First-principles data

Q: What does DFT-LDA give for L12 MnPd3?
A: The average DOS within approximately ±0.2 eV of the Fermi level is 1.161 states/eV per atom, the ⟨vF⟩ is 2.860 10⁵ m/s, the degree of spin polarisation around EF is 6.10 % and the maximum spin magnetic moment on a single atom is 3.774 μB.
In experiments on MnPd3 (tetragonal, I4/mmm), the ordered moment is 4.1 μB (for Mn, 77 K).